First-principles data

V_O + N near the interface of a-HfO2 on a-SiO2, within non-crystalline HfO2, 1.2 Å from interface no. 1 by r2SCAN meta-GGA (remark: one site in one model; a metastable level in HSE06; a nearby site is lower; a lower state of another sort isn't counted; includes a wider rearrangement of the stack; an unsure charge correction; the same calculation in HSE06 missed its lab check) => E_t − E_v (+4/+3), a-HfO2 0.73 eV
gas-phase ligand-exchange reaction WHBr4 + SiH4 → WH2Br3 + SiH3Br by ωB97M-V//ωB97X-D3(BJ) (ωB97X-V for some structures) (remark: not checked against measurements; strong spin-orbit coupling is left out) => activation enthalpy at 298 K relative to the separated reactants on the doublet surface 42.0 kJ mol⁻¹
clean α-Al2O3(0001) surface, Co atom (in C11H10Co2O5; bonded to 4 C and Co, and to O of the surface) of the adsorbed product of the step CCTBA → CO* + C11H10Co2O5* (CCTBA dissociates at its Co-C bond), surface coverage 0.73 nm⁻² by PBEsol ΔSCF on r2SCAN+rVV10 geometries (remark: its lab check passed, but had no case like this; its calibration, in a metal, may not carry over; the product may have lower forms; less sure for a transition metal in a compound) => Co 2p3/2 binding energy (referenced to the vacuum level of the adsorbate-free surface, calibrated to one measured line) 785.42 eV
homogeneous gas-phase protolytic reaction between SiBr2F2 and HF producing SiBrF3 and HBr by ωB97M-V//ωB97X-D3(BJ) => 298 K reaction enthalpy -63.4 kJ mol⁻¹, free enthalpy of reaction Δ_rG at 100 °C and 1 bar -62.9 kJ mol⁻¹, free enthalpy of reaction Δ_rG at 200 °C and 1 bar -62.8 kJ mol⁻¹, free enthalpy of reaction Δ_rG at 300 °C and 1 bar -62.6 kJ mol⁻¹, free enthalpy of reaction Δ_rG at 400 °C and 1 bar -62.5 kJ mol⁻¹
ZnSnO3 with an amorphous structure, reaction Sn-O + H2 → Sn-H + H-O of one molecule with one Sn-O bond, local geometry of one site picked for a low-energy final state: 1.96 Å bond from the attacked Sn (5 O ligands) to the leaving O (bound to 1 Sn and 2 Zn, angles to the bond 110° and 112°) by PBE0-D3(BJ) on r2SCAN+rVV10 geometries (remark: not checked against measurements; a learned potential made the glass; the search is unsure in glasses with a metal) => pre-reaction complex (PRC) formation energy from the free gas molecule and the empty glass host 0.57 eV
H–Si(111) (one Si–H bond per top-layer atom), S atom (in SH; bonded to H, and to Si of the surface) of reacted atomic S (turned into SH (with H from the slab, on Si)), surface coverage 0.87 nm⁻² by r2SCAN ΔSCF on r2SCAN+rVV10 geometries (remark: its lab check passed, but had no case like this; other products may be lower) => S 2p3/2 binding energy (referenced to the vacuum level of the adsorbate-free surface, calibrated to one measured line) 167.25 eV
α-cristobalite SiO2(101) with 4.9 single silanols per nm² after addition of 1.2 HF per nm², recoil ejection of H2O from the surface, 0 K, 1.63 nm² cell, kick of H2O as one unit along the outward surface normal, not covalently bound, H 0.12 Å beneath the topmost atom by r2SCAN molecular dynamics (remark: not checked against measurements; may be off, as the trajectory didn't conserve energy well; the threshold for a recoil of one of its atoms alone could be quite different) => threshold recoil energy 0.830 eV, threshold recoil energy / frozen-atom removal energy 0.96
gas-phase ligand-exchange reaction MoOCl3 + SiH2Cl2 → MoH(O)Cl2 + SiHCl3 by transition-state theory with Eckart tunneling on ωB97M-V//ωB97X-D3(BJ) (remark: not checked against measurements) => log10 of the per-collision reaction probability at 100 °C in the high-pressure limit -13.3, log10 of the per-collision reaction probability at 200 °C in the high-pressure limit -11.9, log10 of the per-collision reaction probability at 300 °C in the high-pressure limit -11.0, log10 of the per-collision reaction probability at 400 °C in the high-pressure limit -10.3